Calculated properties

KIn(TeO3)2 [Pnma, no. 62] / r2SCAN / average K vibrational frequency ω_av: 130 cm⁻¹ / average In vibrational frequency ω_av: 167 cm⁻¹ / average Te vibrational frequency ω_av: 180 cm⁻¹ / average O vibrational frequency ω_av: 409 cm⁻¹
Sr3Al2Si2 [Immm] / r2SCAN / phonon cutoff energy: 50 meV
Fe2Co3Ge [P-3m1, no. 164] / r2SCAN / frequency-pressure slope of the highest phonon mode: 1.9 cm-1/GPa / mode gamma of the highest-energy phonon: 1.30 / min. Grüneisen γ (modes ≥ 50 cm-1): 1.2 / modulus of volume elasticity: 200 GPa
ZnScMo3O8 [Cc] / r2SCAN+U / high-frequency edge of the phonon DOS: 741 cm⁻¹ / highest zone-center longitudinal optical phonon frequency: 740 cm⁻¹ / phonon band center: 361 cm⁻¹ / first-moment Debye temperature: 693 K / max. phononic bandgap width: 0 cm⁻¹ / zero-point energy: 67.2 meV atom⁻¹
AgCuZnSiTe4 [I-4, no. 82], evaluated at temperature T = 300 K / r2SCAN+rVV10 / frequency at which the normalised accumulated lattice thermal conductivity reaches 50%: 28 cm⁻¹ / frequency at which the normalised accumulated lattice thermal conductivity reaches 90%: 82 cm⁻¹
tetragonal potassium manganese fluoride [I4/mcm, no. 140] / r2SCAN+U / vibrational Helmholtz free energy at 50 K: 37 meV atom⁻¹ / vibrational Helmholtz free energy at 100 K: 34 meV atom⁻¹ / vibrational Helmholtz free energy at 200 K: 16 meV atom⁻¹ / vibrational Helmholtz free energy at 298 K: -11 meV atom⁻¹ / vibrational Helmholtz free energy at 600 K: -137 meV atom⁻¹ / vibrational Helmholtz free energy at 1000 K: -362 meV atom⁻¹
CaGeF6 [Fm-3m, no. 225], holes / HSE06+SOC (remark: The holes are so heavy that they may hop rather than move in bands, which the calculation assumes) / maximum power factor divided by relaxation time at room temperature: 27 ×10¹⁰ W/(m K² s) / maximum power factor divided by relaxation time at 600 K: 30 ×10¹⁰ W/(m K² s) / maximum power factor divided by relaxation time at 900 K: 29 ×10¹⁰ W/(m K² s)
ScRhF6 [R-3, no. 148], holes / HSE06+SOC (remark: The holes are so heavy that they may hop rather than move in bands, which the calculation assumes) / S (300 K, doping 1e+18 cm⁻³): 830 μV/K / S (300 K, doping 1e+19 cm⁻³): 631 μV/K / S (300 K, doping 1e+20 cm⁻³): 434 μV/K / S (300 K, doping 1e+21 cm⁻³): 242 μV/K
CrTiVSe4 [Cm, no. 8] / r2SCAN and PBEsol+U / C46: 5.8 GPa
Hf2PdSb3 [P-4m2, no. 115] / PBEsol+SOC / ρ (I ∥ a) at room temperature: 31 micro-ohm cm / ρ_c(300 K): 190 micro-ohm cm
double perovskite Ca2ScSbO6 / r2SCAN / c_v at 298 K: 0.564 J/(g K)
D019 Ti3Ga / r2SCAN / superconducting transition temperature for μ* = 0.10: 0.00 K / superconducting transition temperature for μ* = 0.16: 0.00 K
Ir5B4 [P63/mmc, no. 194] / r2SCAN / high-frequency edge of the phonon DOS: 633 cm⁻¹ / phonon band center: 280 cm⁻¹ / first-moment Debye temperature: 537 K / max. phononic bandgap width: 16 cm⁻¹ / zero-point energy: 52.1 meV atom⁻¹ / c_v at 298 K: 0.186 J/(g K)
TeSe5 [C2, no. 5] / r2SCAN and r2SCAN+rVV10 / n_b: 3.296 / refractive index n for polarisation along θ = 81° from z, φ = 180° from x: 3.309 / refractive index n for polarisation along θ = 9° from z, φ = 0° from x: 4.095
Pt2Se3S [P-3m1, no. 164] / r2SCAN+rVV10 / average self-force constant of Pt: 301 N/m / average self-force constant of Se: 160 N/m / average self-force constant of S: 172 N/m
Cs2ZrSe3 [Cmcm] / r2SCAN+rVV10 / cell volume per atom: 37 Å^3/atom